Calculated properties

HSE06 gives SrNi2Sn2O7 (#139) a computed minimum direct band gap of 3.25 eV and a computed Eg^SOC of 3.25 eV.

HSE06 gives CsUO3Br (P21/m) a computed minimum direct band gap of 3.61 eV, a computed Eg^SOC of 3.08 eV and a computed smallest same-k valence-to-conduction gap with SOC of 3.08 eV.